Computed values

TlNbO4 (P2/c, No. 13); PBEsol; shear modulus (Hill average): 46.62 GPa; Young's modulus (Hill average): 126.2 GPa; Poisson's ratio (Hill average): 0.353; longitudinal speed of sound in a polycrystal: 5.122 km/s; transverse speed of sound in a polycrystal: 2.440 km/s
K2HfTeO6 (Fm-3m, No. 225); SevenNet-l3i5 (machine-learned potential); shear modulus (Hill average): 105.4 GPa; Young's modulus (Hill average): 257.4 GPa; elastic constant C11: 335.0 GPa; elastic constant C12: 63.41 GPa; elastic constant C44: 88.86 GPa; Poisson's ratio (Hill average): 0.221
Ga4P2AsSb (I-42m, No. 121); PET-OMAD-S (machine-learned potential); shear modulus (Hill average): 39.30 GPa; Young's modulus (Hill average): 98.41 GPa; elastic constant C11: 102.1 GPa; elastic constant C12: 48.88 GPa; elastic constant C13: 47.82 GPa; elastic constant C33: 101.8 GPa
CaCu2Au3 (P6/mmm, No. 191); PET-OMAD-S (machine-learned potential); shear modulus (Hill average): 42.81 GPa; Young's modulus (Hill average): 114.1 GPa; elastic constant C11: 164.0 GPa; elastic constant C12: 85.66 GPa; elastic constant C13: 83.01 GPa; elastic constant C33: 190.2 GPa
YZrSnC (P63mc); MACE-MPA-0 (machine-learned potential); shear modulus (Hill average): 52.02 GPa; Young's modulus (Hill average): 128.5 GPa; elastic constant C11: 154.0 GPa; elastic constant C12: 54.88 GPa; elastic constant C13: 35.92 GPa; elastic constant C33: 167.0 GPa
NaBaSF (P4/nmm, No. 129); PET-MAD-S 1.6 (machine-learned potential); shear modulus (Hill average): 23.13 GPa; Young's modulus (Hill average): 58.66 GPa; elastic constant C11: 88.52 GPa; elastic constant C12: 15.20 GPa; elastic constant C13: 27.17 GPa; elastic constant C33: 64.48 GPa
PbGe2Br6 (C2/m, No. 12); LDA (remark: doubtful: it relaxed to a cell whose proportions differ from the given one's by over 8%); shear modulus (Hill average): 5.18 GPa; Young's modulus (Hill average): 13.58 GPa; Poisson's ratio (Hill average): 0.312; longitudinal speed of sound in a polycrystal: 2.092 km/s; transverse speed of sound in a polycrystal: 1.093 km/s
HgTeSeS (C2/m, No. 12); LDA (remark: doubtful: it relaxed to a cell whose proportions differ from the given one's by over 8%); shear modulus (Hill average): 22.00 GPa; Young's modulus (Hill average): 56.48 GPa; highest zone-centre vibration of the computed cell: 315.7 cm⁻¹; Poisson's ratio (Hill average): 0.283
half-Heusler ScNiSb; PET-OMAD-S (machine-learned potential); shear modulus (Hill average): 62.90 GPa; Young's modulus (Hill average): 158.1 GPa; elastic constant C11: 197.0 GPa; elastic constant C12: 63.80 GPa; elastic constant C44: 60.54 GPa; highest zone-centre vibration of the computed cell: 254.6 cm⁻¹
VW2C2N (Amm2, No. 38); PET-OMAD-S (machine-learned potential); shear modulus (Hill average): 237.8 GPa; Young's modulus (Hill average): 579.6 GPa; Poisson's ratio (Hill average): 0.218; longitudinal speed of sound in a polycrystal: 7.124 km/s; transverse speed of sound in a polycrystal: 4.276 km/s; elastic Debye temperature: 660.0 K
TiCu2Al (P63/mmc); SevenNet-0 (machine-learned potential); shear modulus (Hill average): 29.13 GPa; Young's modulus (Hill average): 80.98 GPa; elastic constant C11: 176.1 GPa; elastic constant C12: 118.2 GPa; elastic constant C13: 88.93 GPa; elastic constant C33: 164.2 GPa
NiAg5 (Cmmm, No. 65); EAM (force field); shear modulus (Hill average): 36.92 GPa; Young's modulus (Hill average): 100.0 GPa; Poisson's ratio (Hill average): 0.354; longitudinal speed of sound in a polycrystal: 4.012 km/s; transverse speed of sound in a polycrystal: 1.905 km/s; elastic Debye temperature: 251.8 K